We ran r2SCAN+SOC on Cs4ZnSb2 [R-3m] and found that its effective mass of electrons is 0.29 mₑ.

We ran TASK on orthorhombic SrGa2Se2Te2 [Cccm, No. 66] and found that its effective mass of electrons is 0.35 mₑ.

When tetragonal ScNaTe2 [P-421m, No. 113] is calculated with DFT-PBEsol (remark: doubtful), the effective mass of electrons is 0.54 mₑ.

When Zn3CdS2Se2 [Cm] is calculated with DFT (r2SCAN), the effective mass of electrons is 0.15 mₑ.

When hexagonal RbTaSe2 [P-6m2, No. 187] is calculated with DFT-PBEsol, the effective mass of electrons is 0.53 mₑ.

When rhombohedral Cu2HfBr6 [R-3, No. 148] is calculated with PBEsol+U+D3(BJ), the effective mass of electrons is 1.01 mₑ.

We ran SG4 on Mg2Cd2Se3Te [Pm] and found that its effective mass of electrons is 0.12 mₑ.

When rhombohedral ordered In0.2Sc0.2Al0.6N [R3m, No. 160] is calculated with optB88-vdW, the effective mass of electrons is 0.32 mₑ.

We ran vdW-DF2 on monoclinic K2MgGeSe2S2 [C2, No. 5] and found that its effective mass of electrons is 0.72 mₑ.

When rhombohedral ordered Zn0.5Hg0.5SnO3 [R3, No. 146] is calculated with DFT (r2SCAN), the effective mass of electrons is 0.17 mₑ.

We ran DFT (r2SCAN) on Ag2ZnSiSe4 [I-4] and found that its effective mass of electrons is 0.14 mₑ.

When Zn4AlGa3O10 [Fmm2] is calculated with DFT (r2SCAN), the effective mass of electrons is 0.25 mₑ.